BaCa3Ge2 (space group Pmc21), (010) surface, 9.0 Å film | HSE06 | calculated band gap 0.5 eV